Q: What does PBEsol on r2SCAN geometries give for a rhodium interstitial defect (Rh_i) in Ti2AlN (titanium aluminum nitride) in P63/mmc (remark: not checked against measurements)?
A: The solution energy of Rh relative to bulk Rh is 0.89 eV.

Q: What does optB88-vdW//rev-vdW-DF2 give for SiH2I2 adsorbed on Si-terminated tetragonal WSi2(112) precovered with 5.6 I per nm² (1.24 nm² cell) (remark: the same calculation in rev-vdW-DF2 missed its lab check on clean surfaces; the surface itself rearranges; the layer has a lower arrangement that the search missed; may include a further rebuilding of the surface)?
A: The adsorbate binding energy (negative = attractive) is -0.64 eV and the adsorption energy penalty vs. the clean surface (positive = weaker binding) is 0.06 eV.